compound & space group & system & measured & functional & result \\
\hline
CaPdIn & Pnma & - & - & r²SCAN & volume 22.6 A^3/atom \\
BaScSiP$_3$ & Cmcm & temperature: 300 & - & Boltzmann equation in PET-MAD, on a structure that the potential relaxed and DFT didn't & average κ$_L$ at 300 K (MLIP, BTE) 3.81 W m⁻¹ K⁻¹; MLIP-BTE lattice thermal conductivity κ$_L$ in the best-conducting direction at 300 K 6.32 W m⁻¹ K⁻¹; min. principal κ$_L$ (300 K, BTE, MLIP) 1.95 W m⁻¹ K⁻¹; max-to-min anisotropy ratio of the phonon thermal conductivity at 300 K from BTE calculations with a machine-learned force field 3.23; mean phonon thermal conductivity κ$_{ph}$ at 300 K for isotopically pure material (Boltzmann transport, machine-learned force field) 3.83 W m⁻¹ K⁻¹; mode-averaged relative phonon linewidth ⟨Γ/ω⟩ (MLFF + BTE, 300 K) 1.7 % \\
Ti4NbN5 & R-3m & - & - & r²SCAN & formation energy per atom -1.78 eV/atom \\
ThSn$_2$ & Cmcm & - & - & r²SCAN+rVV10 & mass density 9.22 g/cm^3; decomposition energy (negative if stable) -47 meV atom⁻¹; cohesion energy 5.05 eV/atom; electronic DOS g(E$_F$) 0.34 per eV per atom \\
Mn$_3$B$_4$ & Immm & double counting: fixed, kelvin: 600 & Mn3B4 (Immm): band gap = 0 eV (metallic, no gap) & PBEsol+DMFT at 600 K with a fixed double counting, paramagnetic & DMFT-calculated electronic gap of the paramagnet 0.0 eV; largest long-time local moment (z component, paramagnetic DMFT) 1.5 μ_B; largest DMFT instantaneous on-site magnetic moment (z component) 2.36 μ_B \\
Ba$_3$Sr & Pm$\bar{3}$m & - & - & isotropic Eliashberg theory in PBEsol & superconducting T$_c$ within the isotropic approximation to Eliashberg theory 0.3 K \\
CaIr$_2$Si$_2$ & I4/mmm & - & - & r²SCAN & ω$_p$,min over all directions 4.21 eV; largest plasma energy ħω_p along any direction 5.19 eV; √⟨v_F²⟩ 7.23 10⁵ m/s; ρ × λ 17.3 10⁻¹⁶ Ω m²; ρλ figure of merit along the optimum axis 13.9 10⁻¹⁶ Ω m²; ρλ along the worst axis 19.7 10⁻¹⁶ Ω m² \\
LiCu$_3$HfTe$_4$ & P$\bar{4}$3m & - & - & HSE06 & calculated smallest valence-to-conduction band separation at the same k-point 2.62 eV \\
K$_2$Zn$_2$BiP & Pmm2 & - & - & r²SCAN+rVV10 & formation energy per atom -0.42 eV/atom \\
SCl$_4$ & P$\bar{1}$ & - & - & r²SCAN+rVV10 & magnetic moment 0.00 μB/atom \\
SrAu$_2$O$_4$ & I4$_1$/a & - & - & DD-r²SCANH with spin-orbit coupling & calculated E$_g$ 3.37 eV \\
KAlF4 & P21/c & - & - & r²SCAN & decomposition energy (negative if stable) -5 meV atom⁻¹ \\